First-principles data

[r2SCAN+rVV10] Cs₂AuHCl₆ (I4/mmm, #139): average atomic basin volume of cesium from Bader analysis = 37.3 Å³, average atomic basin volume of gold from Bader analysis = 19.0 Å³, average atomic basin volume of hydrogen from Bader analysis = 2.5 Å³, average atomic basin volume of chlorine from Bader analysis = 29.8 Å³
[r2SCAN+rVV10] C10H10N4O4S2 (P21/c): average atomic basin volume of carbon from Bader analysis = 8.1 Å³, average atomic basin volume of hydrogen from Bader analysis = 3.6 Å³, average atomic basin volume of oxygen from Bader analysis = 16.1 Å³, average atomic basin volume of nitrogen from Bader analysis = 14.7 Å³, average atomic basin volume of sulfur from Bader analysis = 23.8 Å³
[r²SCAN] Ba₃Cu₂ (P3̄m1, #164): average atomic basin volume of barium from Bader analysis = 34.7 Å³, average atomic basin volume of copper from Bader analysis = 38.7 Å³
[r²SCAN] CaSO₃ (Ama2, #40): average atomic basin volume of calcium from Bader analysis = 12.3 Å³, average atomic basin volume of sulfur from Bader analysis = 12.1 Å³, average atomic basin volume of oxygen from Bader analysis = 15.1 Å³
[r²SCAN] Fe₈GaGe₂ (Immm, #71): average atomic basin volume of iron from Bader analysis = 12.0 Å³, average atomic basin volume of gallium from Bader analysis = 13.0 Å³, average atomic basin volume of germanium from Bader analysis = 16.1 Å³
[r²SCAN] Sc₈Ge₃AsTe₄ (R3̄m, #166): average atomic basin volume of scandium from Bader analysis = 11.9 Å³, average atomic basin volume of germanium from Bader analysis = 32.1 Å³, average atomic basin volume of arsenic from Bader analysis = 31.8 Å³, average atomic basin volume of tellurium from Bader analysis = 37.2 Å³
[r²SCAN] ThCu₂In (P6₃/mmc, #194): average atomic basin volume of thorium from Bader analysis = 23.0 Å³, average atomic basin volume of copper from Bader analysis = 16.8 Å³, average atomic basin volume of indium from Bader analysis = 23.1 Å³
[r2SCAN+rVV10] La₄PN₂Te₂ (C2/m, #12): average atomic basin volume of lanthanum from Bader analysis = 22.3 Å³, average atomic basin volume of phosphorus from Bader analysis = 30.5 Å³, average atomic basin volume of nitrogen from Bader analysis = 16.8 Å³, average atomic basin volume of tellurium from Bader analysis = 44.2 Å³
[r²SCAN] Nb₄VSi₃ (I4/mcm, #140): average atomic basin volume of niobium from Bader analysis = 14.8 Å³, average atomic basin volume of vanadium from Bader analysis = 11.2 Å³, average atomic basin volume of silicon from Bader analysis = 17.4 Å³
[r²SCAN] Sr₂Zn₂SnSi (P6̄m2, #187): average atomic basin volume of strontium from Bader analysis = 20.5 Å³, average atomic basin volume of zinc from Bader analysis = 22.2 Å³, average atomic basin volume of tin from Bader analysis = 37.6 Å³, average atomic basin volume of silicon from Bader analysis = 33.7 Å³
[r²SCAN] Sc₄GeC₂Bi (P6̄m2, #187): average atomic basin volume of scandium from Bader analysis = 10.7 Å³, average atomic basin volume of germanium from Bader analysis = 28.8 Å³, average atomic basin volume of carbon from Bader analysis = 18.4 Å³, average atomic basin volume of bismuth from Bader analysis = 33.5 Å³
[r2SCAN+rVV10] TlSnAsSe₃ (P2₁/m, #11): average atomic basin volume of thallium from Bader analysis = 29.3 Å³, average atomic basin volume of tin from Bader analysis = 24.9 Å³, average atomic basin volume of arsenic from Bader analysis = 17.9 Å³, average atomic basin volume of selenium from Bader analysis = 28.5 Å³